Formula; System; Theory; Remark; Result
amorphous InGaZnO4 (cooled at 270 K/ps); "O atom (bonded to 1 Ga and 2 Zn; 2.78 Å from the defect) at an O vacancy holding one H (charge -1; as H on metal; the missing O was bonded to 1 In, 1 Ga and 2 Zn; nearest metals Ga at 1.9 Å, In at 2.2 Å, Zn at 2.2 Å, Zn at 2.7 Å and Zn at 3.6 Å)"; r2SCAN; "such values missed their lab check; a learned potential made the glass; it may ionize in a larger cell; metals trap two of the electrons, and in HSE06 such forms are almost never as stable as charge +1"; "NQCC C_Q for ¹⁷O 5.09 MHz; quadrupole asymmetry parameter η 0.80"
non-crystalline In–Ga–Zn oxide with [In]:[Ga]:[Zn] = 3:1:1; "O atom (bonded to 4 In; 3.08 Å from the defect) at an O vacancy (charge 0; the missing O was bonded to 1 In and 2 Ga; nearest metals Ga at 1.6 Å, In at 1.7 Å, Ga at 2.4 Å, Zn at 2.6 Å and In at 3.4 Å)"; HSE06 on r2SCAN geometries; "such values missed their lab check; a learned potential made the glass"; NQCC C_Q for ¹⁷O 2.24 MHz
non-crystalline In–Ga–Zn oxide with [In]:[Ga]:[Zn] = 1:1:2; "O atom (bonded to 2 Ga and 1 Zn; 2.66 Å from the defect) at an O vacancy (charge 0; the missing O was bonded to 1 Ga and 3 Zn; nearest metals Ga at 1.4 Å, Zn at 1.7 Å, Zn at 2.0 Å, Zn at 2.2 Å and In at 2.9 Å)"; r2SCAN; "such values missed their lab check; a learned potential made the glass"; "NQCC C_Q for ¹⁷O 5.59 MHz; quadrupole asymmetry parameter η 0.40"